Computed values

DFT-r2SCAN gives the (001) surface of Pb3O(OH)2I2 (C2/m) (ending in I over Pb) a surface energy per unit area of 0.13 J/m².
DFT-r2SCAN gives a (10-11) slab of TbMn6Sn6 (P6/mmm, #191) (terminated by 2 Sn, with 3 Mn beneath) a surface energy per unit area of 0.90 J/m².